Calculated properties

* Ruddlesden–Popper Sr3Ti2O7, Re-for-Sr substitution (ReSr) (9-fold site), 1 of 12 replaced: HISS calculated largest energy gap near the Fermi level 1.863 eV, calculated E_gap (HOMO-LUMO) 1.312 eV, net spin magnetization integrated over the cell 1 μB, maximum atom-resolved spin moment 0.508 μB; vs experiment: undoped Sr3Ti2O7 (layered perovskite, I4/mmm): band gap = 3.2 eV
* BeAs2 (P2_1/c): evGW0@r²SCAN calculated largest energy gap near the Fermi level 1.329 eV, calculated E_gap (HOMO-LUMO) 1.329 eV
* AlSiP3 (Pnma), neutral P-on-Si antisite (PSi), calculated in a cell of 40 atoms: r²SCAN calculated largest energy gap near the Fermi level 0.232 eV, calculated E_gap (HOMO-LUMO) 0.000 eV
* Na2HSI (P2_1/m), P-for-S substitution (PS), 1 of 8 replaced: r²SCAN+D3(BJ)-ATM calculated largest energy gap near the Fermi level 2.524 eV, calculated E_gap (HOMO-LUMO) 0.844 eV
* In6GaSb7 (P1): PBE0 calculated largest energy gap near the Fermi level 0.930 eV, calculated E_gap (HOMO-LUMO) 0.930 eV
* β-YDS (C2/m), Ge-for-O substitution (GeO) (site 1 of 3), 1 of 21 replaced: r²SCANh calculated largest energy gap near the Fermi level 2.971 eV, calculated E_gap (HOMO-LUMO) 2.221 eV
* ZrSn3S4Se4 (C2/m), Te-for-S substitution (TeS) (next to 2 Sn and 1 Zr), 1 of 8 replaced: HSEsol calculated largest energy gap near the Fermi level 0.467 eV, calculated E_gap (HOMO-LUMO) 0.467 eV
* Rb3CoH6 (Fm-3m), neutral Rb vacancy (12-fold site), 40-atom cell: HSE06 (remark: doubtful) calculated largest energy gap near the Fermi level 2.043 eV
* GaAl7P7As (Cm), neutral H interstitial, 32-atom cell: HSE06 calculated largest energy gap near the Fermi level 1.284 eV, calculated E_gap (HOMO-LUMO) 0.000 eV
* potassium tantalum oxide (Pm-3m), Cs-for-K substitution (CsK), 25% Cs doping: DD-r²SCANH calculated largest energy gap near the Fermi level 3.911 eV, calculated E_gap (HOMO-LUMO) 3.911 eV; vs experiment: undoped KTaO3 (cubic perovskite, Pm-3m): band gap = 3.65 eV (77 K, second of two analyses of same data, Faraday effect)
* Co4B6O13 (I-43m): HSE12 (remark: not the ground state) calculated largest energy gap near the Fermi level 5.487 eV, calculated E_gap (HOMO-LUMO) 5.487 eV, maximum atom-resolved spin moment 2.650 μB
* MgPb2Sn2Se5 (Imm2), neutral vacancy on the Se sublattice (VSe) (next to 4 Pb and 2 Sn), calculated in a cell of 30 atoms: r²SCAN calculated largest energy gap near the Fermi level 0.532 eV, calculated E_gap (HOMO-LUMO) 0.532 eV
* common salt (Immm), with +0.75% equibiaxial strain applied parallel to (110): PBE0@PBE calculated largest energy gap near the Fermi level 7.189 eV, calculated E_gap (HOMO-LUMO) 7.189 eV; vs experiment: unstrained NaCl (Fm-3m): band gap = 8.6 eV (298 K)
* matlockite-type calcium hydride chloride, neutral vacancy on the H sublattice (VH), calculated in a cell of 48 atoms: HSE06 calculated largest energy gap near the Fermi level 3.187 eV, calculated E_gap (HOMO-LUMO) 1.786 eV, net spin magnetization integrated over the cell 1 μB, maximum atom-resolved spin moment 0.044 μB
* CsRbPtC2 (P3m1), neutral Cs-on-Rb antisite (CsRb), calculated in a cell of 30 atoms: LDA calculated largest energy gap near the Fermi level 1.145 eV, calculated E_gap (HOMO-LUMO) 1.145 eV
* chromium thiochloride (Pmmn), neutral Cu interstitial (Cu_i), calculated in a cell of 24 atoms: rVV10 calculated largest energy gap near the Fermi level 0.407 eV, calculated E_gap (HOMO-LUMO) 0.000 eV